[rev-vdW-DF2] bare Ni(111) surface, ordered monolayer of the phosphonic acid C12H27O3P (R-PO(OH)2 → RPO3H* + ½ H2, R = dodecyl), 3.85 × 10¹⁴ molecules/cm², 1 per cell: number of gauche bonds in the tails = 0 per cell, mean number of bonds to the surface = 2 per molecule, mean bond length from the molecule's O to the surface's Ni = 1.96 Å
[rev-vdW-DF2] bare (100) surface of TiC, ordered monolayer of the amine C8H19N (R-NH2 → RNH2*, R = octyl), 3.57 × 10¹⁴ molecules/cm², 1 per cell: number of gauche bonds in the tails = 0 per cell, mean number of bonds to the surface = 1 per molecule, bond length from the molecule's N to the surface's Ti = 2.33 Å
[rev-vdW-DF2] bare Ag(111) surface, ordered monolayer of the alcohol C12H26O (R-OH → RO* + ½ H2, R = dodecyl), 5.56 × 10¹⁴ molecules/cm², 2 per cell: number of gauche bonds in the tails = 0 per cell, mean number of bonds to the surface = 3 per molecule, mean bond length from the molecule's O to the surface's Ag = 2.31 Å
[rev-vdW-DF2] bare Ir(111) surface, ordered monolayer of the phosphonic acid C11H23O3P (R-PO(OH)2 → RPO3H* + ½ H2, R = undec-10-enyl), 3.93 × 10¹⁴ molecules/cm², 1 per cell: number of gauche bonds in the tails = 0 per cell, mean number of bonds to the surface = 2 per molecule, mean bond length from the molecule's O to the surface's Ir = 2.17 Å
[rev-vdW-DF2] bare AlN(10-10), ordered monolayer of the thiol C11H24S (R-SH → RS* + H*, R = undecyl, H* on a surface anion), 2.59 molecules per nm², 2 per cell: number of gauche bonds in the tails = 2 per cell, mean number of bonds to the surface = 2 per molecule, mean bond length from the molecule's S to the surface's Al = 2.48 Å
[rev-vdW-DF2] bare Rh(111) surface, ordered monolayer of the amine C8H19N (R-NH2 → RNH2*, R = octyl), 5.36 × 10¹⁴ molecules/cm², 1 per cell: number of gauche bonds in the tails = 0 per cell, mean number of bonds to the surface = 1 per molecule, bond length from the molecule's N to the surface's Rh = 2.16 Å
[rev-vdW-DF2] bare Ta(110), ordered monolayer of the carboxylic acid C12H24O3 (R-COOH → RCOO* + ½ H2, R = 11-hydroxyundecyl), 5.21 molecules per nm², 2 per cell (remark: a carboxylate has bent over, and binds through its carbon too): number of gauche bonds in the tails = 0 per cell, mean number of bonds to the surface = 8 per molecule, mean bond length from the molecule's O to the surface's Ta = 2.25 Å, mean bond length from the molecule's C to the surface's Ta = 2.53 Å
[rev-vdW-DF2] bare (110) surface of NiAl, ordered monolayer of the thiol C12H23F3S (R-SH → RS* + ½ H2, R = 12,12,12-trifluorododecyl), 4.33 × 10¹⁴ molecules/cm², 1 per cell: number of gauche bonds in the tails = 0 per cell, mean number of bonds to the surface = 3 per molecule, mean bond length from the molecule's S to the surface's Ni = 2.26 Å, bond length from the molecule's S to the surface's Al = 2.73 Å
[rev-vdW-DF2] bare Au(111) surface, ordered monolayer of the alkyne C12H5F17 (R-C≡CH → RCC* + ½ H2, R = 1H,1H,2H,2H-perfluorodecyl), 2.29 × 10¹⁴ molecules/cm², 1 per cell (remark: without the herringbone reconstruction): number of gauche bonds in the tails = 0 per cell, mean number of bonds to the surface = 3 per molecule, mean bond length from the molecule's C to the surface's Au = 2.29 Å